crystal; space group; theory; excess of the least direct gap over the band gap by DD-r2SCANH [eV]
ScCa2SbO6; R3, No. 146; DD-r²SCANH with spin-orbit coupling; 0.00
strontium zinc tungstate (Sr2ZnWO6); C2/m, No. 12; DD-r²SCANH with spin-orbit coupling; 0.13
Rb5LuO8; I222, No. 23; DD-r²SCANH with spin-orbit coupling; 0.02
beta-lithium orthovanadate; -; DD-r²SCANH; 0.07
NiMgSrH4; P213, No. 198; DD-r²SCANH with spin-orbit coupling; 0.09
YBa2AsO6; Fm-3m, No. 225; DD-r²SCANH with spin-orbit coupling; 0.06
Ag2GeS3; Cmc21; DD-r²SCANH with spin-orbit coupling; 0.16
LiBO2; I-42d; DD-r²SCANH; 0.04
ScCuSrSe3; Cmcm, No. 63; DD-r²SCANH with spin-orbit coupling; 0.24
GaTlO2; P212121, No. 19; DD-r²SCANH with spin-orbit coupling; 0.10
Cs2PoF6; P31c; DD-r²SCANH with spin-orbit coupling; 0.00
AgCsCl2; C2/c, No. 15; DD-r²SCANH with spin-orbit coupling; 0.07
CsH2P3O9; P1, No. 1; DD-r²SCANH with spin-orbit coupling; 0.02
Be2MgN2; P-3m1, No. 164; DD-r²SCANH; 1.18
NaAs; P21/c; DD-r²SCANH with spin-orbit coupling; 0.04
barium tetrafluoroberyllate (BaBeF4); I41/a, No. 88; DD-r²SCANH with spin-orbit coupling; 0.09